Computed values

With r2SCAN+SOC, we obtain for a (1 1 0)-oriented MgSc2Hf surface (P4/mmm, #123) (4.5 Å thick film) a calculated band gap of 0.00 eV.
With r2SCAN-L, we obtain for a neutral vacancy on the Ti sublattice (site 2 of 2) in Ti6GaSi (P-6m2, #187) (supercell size: 24 atoms) a density of states within about 0.4 eV of the Fermi level of 1.064 states/eV per atom.